Computed values

individual Rh adatom at the Cu(111) B-step with triangular microfacets; r2SCAN+rVV10 (remark: this method missed its lab check on barriers; the adatom is metastable, as it's lower once it enters or rearranges the surface); migration barrier on the upper terrace, by hopping: 0.040 eV; hop barrier for an adatom attached at the step's foot, moving along the step: 0.431 eV; activation energy for hopping down over the step edge, starting at the upper edge: 0.810 eV; ES barrier for descent by hopping, E$_{saddle}$(step) − E$_{saddle}$(terrace): 0.711 eV; downhill exchange barrier at the step, from the upper edge: 0.011 eV; ESB for descent by exchange (descent transition state relative to terrace transition state): -0.088 eV
Mo adatom at a close-packed step on Mo(110) with In at alternate step-edge sites; r2SCAN+rVV10 (remark: this method missed its lab check on barriers; the adatom is metastable, as it's lower once it enters or rearranges the surface; the slab's magnetism may be an artefact; the added element's arrangement is assumed); migration barrier on the upper terrace, by hopping: 0.578 eV; hop barrier for an adatom attached at the step's foot, moving along the step: 0.845 eV; activation energy for hopping down over the step edge, starting at the upper edge: 2.014 eV; ES barrier for descent by hopping, E$_{saddle}$(step) − E$_{saddle}$(terrace): 1.911 eV; downhill exchange barrier at the step, from the upper edge: 0.657 eV; ESB for descent by exchange (descent transition state relative to terrace transition state): 0.553 eV
a single Ir adatom at a B step (with a triangular microfacet), with Zn in every second site of its edge, of Ir(111); r2SCAN+rVV10 (remark: this method missed its lab check on barriers; the adatom is metastable, as it's lower once it enters or rearranges the surface; the added element's arrangement is assumed); migration barrier on the upper terrace, by hopping: 0.403 eV; hop barrier for an adatom attached at the step's foot, moving along the step: 0.722 eV; activation energy for hopping down over the step edge, starting at the upper edge: 1.125 eV; ES barrier for descent by hopping, E$_{saddle}$(step) − E$_{saddle}$(terrace): 0.518 eV